DFT results

Crystal  Symmetry  System  Functional  Remark  Result
Ba2SrPbSe4  P2/m  +0.75% biaxial strain in the (001) plane  r²SCAN  without LO-TO splitting  highest-frequency Γ mode without LO–TO splitting 142 cm⁻¹
KLiCdTe2  I-4m2  -  PET-OMAD-S (machine-learned potential)  -  isotropic shear modulus μ (Hill approximation) 7.70 GPa; VRH-averaged elastic modulus E 20.42 GPa; elastic stiffness coefficient c11 45.51 GPa; elastic stiffness coefficient c12 6.29 GPa; elastic stiffness coefficient c13 9.79 GPa; elastic stiffness coefficient c33 34.53 GPa
In3NbO4  Imm2  -  M06-HF  -  calculated smallest valence-to-conduction band gap at the same k-point 6.890 eV
Ge3Sn  P-3m1  -  N12-SX  -  calculated band gap 0.00 eV
hexagonal MgGa2  P-62m  -  rev-vdW-DF2  -  calculated band gap 0.00 eV
Hg2SiTe4  I-42m  -  PET-MAD-S 1.6 (machine-learned potential)  -  bulk modulus 25 GPa
Ti2Se  P63/mmc  on the lattice of Hf2Se  CHGNet 0.3.0 (machine-learned potential)  without LO-TO splitting  highest-frequency Γ mode without LO–TO splitting 176 cm⁻¹
In2AlSbAs2  P3m1  -  vdW-DF-C09  -  calculated band gap 0.00 eV